r²SCAN gives La2AsSe [Pmmn] a lattice constant a of 4.348 Å, a lattice constant b of 6.152 Å and a lattice constant c of 8.718 Å. HSE gives Ta substituting for V in AgVO3 [C2/c] (1 in 8) (remark: doubtful: this method may have relaxed the cell to another structure than the given one) a lattice constant a of 10.96 Å, a lattice constant b of 10.70 Å and a lattice constant c of 5.856 Å. HSE predicts that Sb substituting for S in Fr2MgS2 [Ibam] (1 in 12) has a lattice constant a of 7.688 Å, a lattice constant b of 14.31 Å, a lattice constant c of 6.655 Å, a mean distance from the doped site to its 2 nearest neighbours of 2.880 Å and a change in volume per atom of 3.284 %. r2SCAN+D3(BJ) gives CuI2O6 [P21/m] a lattice constant a of 4.975 Å, a lattice constant b of 6.305 Å and a lattice constant c of 8.176 Å. GGA-PBEsol predicts that Ru substituting for Fe in NbFeB4 [P6/mmm] (1 in 4) has a lattice constant a of 3.092 Å, a lattice constant c of 5.973 Å, a mean distance from the doped site to its 12 nearest neighbours of 2.270 Å and a change in volume per atom of 3.393 %. r²SCAN gives the point defect P_N (next to 1 Y and 5 Zr) in YZr2N3 [I4/mmm] (on 1 of 15 sublattice sites) a lattice constant a of 3.347 Å, a lattice constant c of 14.20 Å, a mean distance from the doped site to its 6 nearest neighbours of 2.509 Å and a change in volume per atom of 3.530 %. HSE predicts that Cl substituting for F (site 3 of 3) in Mg2AgF5 [Cmcm] (1 in 30) has a lattice constant a of 3.895 Å, a lattice constant b of 10.38 Å, a lattice constant c of 10.28 Å, a mean distance from the doped site to its 2 nearest neighbours of 2.443 Å and a change in volume per atom of 2.340 %. r²SCAN gives Ta2MoN3 [Pmc21] a lattice constant a of 2.892 Å, a lattice constant b of 8.934 Å, a lattice constant c of 5.200 Å, a density of 12.36 g/cm³, a mean distance to the nearest neighbour of 2.060 Å and a shortest distance between two atoms of 1.998 Å. r²SCAN predicts that the point defect Hg_Tl (site 1 of 2) in RbTlBr3 [R-3] (on 1 of 6 sublattice sites) has a lattice constant a of 8.197 Å, a lattice constant c of 19.30 Å, a mean distance from the doped site to its 6 nearest neighbours of 2.807 Å and a change in volume per atom of -2.851 %. r²SCAN predicts that the point defect Ta_Ti in orthorhombic perovskite CaTiO3 (25% Ta substitution) has a lattice constant a of 5.499 Å, a lattice constant b of 7.702 Å, a lattice constant c of 5.402 Å, a mean distance from the doped site to its 6 nearest neighbours of 1.982 Å and a change in volume per atom of 2.664 %. r²SCAN predicts that Bi substituting for Se (next to 6 Pb) in MgPb2Se3 [P-3m1] (1 in 12) has a lattice constant a of 4.201 Å, a lattice constant c of 10.52 Å, a mean distance from the doped site to its 6 nearest neighbours of 3.111 Å and a change in volume per atom of 1.265 %. r²SCAN gives Y4SiAs2Se [I-4m2] a lattice constant a of 5.817 Å and a lattice constant c of 11.65 Å. r²SCAN predicts that the point defect Au_In (site 1 of 2) in bixbyite In2O3 [Ia-3] (on 1 of 16 sublattice sites) has a lattice constant a of 10.16 Å, a mean distance from the doped site to its 6 nearest neighbours of 2.215 Å and a change in volume per atom of 0.182 %. r²SCAN gives Te substituting for S (site 5 of 8) in Cd3ZnS4 [P3m1] (1 in 24) a lattice constant a of 4.084 Å, a lattice constant c of 26.88 Å, a mean distance from the doped site to its 4 nearest neighbours of 2.644 Å and a change in volume per atom of 1.497 %. r²SCAN gives PtGaGe [F-43m] a lattice constant a of 5.969 Å. GGA-PBEsol gives Hf2Zr2C [C2/m] a lattice constant a of 5.569 Å, a lattice constant b of 3.214 Å, a lattice constant c of 10.37 Å, a density of 9.869 g/cm³, a mean distance to the nearest neighbour of 2.598 Å and a mean distance from C to its 6 nearest neighbours of 2.255 Å.